Crystal; Space group; System; Functional; Remark; Result
monoclinic ordered Hf0.5Zr0.5N; No. 12; -; GGA-PBEsol; without LO-TO splitting; highest Γ-point phonon frequency 657 cm^-1
tetragonal ScTiPd6; No. 123; Co_Pd (next to 8 Pd and 4 Ti), 1 in 24; PET-OMat-S (machine-learned potential); -; substitutional energy 0.83 eV